At the PBEsol level, diffusion of the Si vacancy along the coincidence interface of tetragonal MoSi2(110) with Ti-terminated TiN(111) (surface cell ratio 4:9, misorientation 0.1°, ε1 = 0.9% and ε2 = 0.6% in TiN) (remark: the same calculation in r2SCAN missed its lab check; an idealized interface) shows a segregation energy from the same defect in bulk MoSi2 (negative if bound) of -0.93 eV.
According to r²SCAN, diffusion of the pair of substitutional Al and a vacancy on Si sites along the (211) twin boundary in C11b MoSi2 (remark: not checked against measurements) has a segregation energy from the same defect in bulk MoSi2 (negative if bound) of -1.48 eV.
According to RPBE, diffusion of the pair of substitutional S and a vacancy on Si sites along the coincidence interface of tetragonal MoSi2(110) with Ti(0001) (matched at 4:9 surface cells, rotated by 0.1°, Ti strained by 2.8% and 2.5%) (remark: the same calculation in r2SCAN missed its lab check; an idealized interface) has a segregation energy from the same defect in bulk MoSi2 (negative if bound) of -2.16 eV.